compound	case	method	length of the H–Pd bond at the defect center in a supercell of 64 lattice sites with single-k-point sampling [Å]
elemental silicon (Si)	Hᵢ–Pd_Si complex, charge 0, C1 symmetry	PBEsol at r2SCAN's lattice	1.668